{"formula": "amorphous Ge₄₃Si₆Te₂₇Se₂₄", "xc": "r2SCAN with HSE06's shift", "remark": "a learned potential made the glass", "refractive index at 1550 nm": 3.947}
{"formula": "amorphous Ge16Te50S34", "xc": "r2SCAN with HSE06's shift", "remark": "a learned potential made the glass", "refractive index at 1550 nm": 3.483}
{"formula": "amorphous As₅₀Sb₂₀Te₃₀ (at.%)", "xc": "r2SCAN with HSE06's shift", "remark": "a learned potential made the glass", "refractive index at 1550 nm": 5.011}
{"formula": "amorphous Si₃₈Se₂₉S₃₃", "xc": "r2SCAN with HSE06's shift", "remark": "a learned potential made the glass", "refractive index at 1550 nm": 2.058}